Calculated properties

## AlN in Fm-3m, no. 225, Er dopant on an Al site (ErAl), 12.5% Er doping
MS0 results
computed electronic gap between occupied and empty levels: 2.118 eV

## SnSiGe<sub>2</sub> in Pm, no. 6, neutral antisite Sn on the Ge sublattice (SnGe) (next to 3 Ge and 1 Sn), calculated in a cell of 32 atoms
DFT-PBEsol results
computed electronic gap between occupied and empty levels: 0.000 eV